Calculated properties

According to TM, tetragonal CuGa2PS2 [I-4m2] (under uniaxial strain of +4.5% in the [001] direction) (remark: doubtful: the cell isn't fully relaxed) has a calculated smallest valence-to-conduction band gap at the same k-point of 0.680 eV.
At the N12 level, tetragonal Ag12CuIn3 [P4/mmm] (under uniaxial strain of +2.4% in the [110] direction) shows a calculated band gap of 0.00 eV.
At the r²SCAN level, tetragonal Ag2MnSiSe4 [I-4] (at the lattice parameters of Na2MnSiSe4) shows a directionally averaged hole effective mass (harmonic mean) of 0.653 mₑ and a highest spin magnetic moment among all atomic sites of 4.419 Bohr magnetons.
According to PBEsol+DMFT, NbCoNO [P4/nmm] has a largest local d moment surviving at long times in the paramagnet of 0.259 Bohr magnetons, a largest instantaneous d-shell magnetic moment of 1.493 Bohr magnetons and a quasi-particle mass in units of the bare band mass of 1.395.
At the GGA-PBEsol level, CuHgScTe3 [Cm] shows a bulk modulus B of 48 GPa.
At the r²SCAN level, tetragonal MgNa2SnS4 [I-4] shows a static εr of 6.9.
At the r²SCAN level, hexagonal In2ZrC [P63/mmc] shows a volumetric mass density of 7.345 g/cc, an average nearest-neighbor distance of 2.575 Å, a unit cell dimension a of 3.303 Å, a lattice constant c of 15.93 Å and an average distance from the Zr site to its 12 nearest neighbors of 3.260 Å.
According to r²SCAN, GeClF3 [Cmc21] (at 3 GPa) has a calculated band gap of 5.01 eV.